| Crystal | Space group | Method | E_form [eV atom⁻¹] |
|---|---|---|---|
| Pt4FeNi3 | P4/mmm | DFT (r2SCAN) | -0.18 |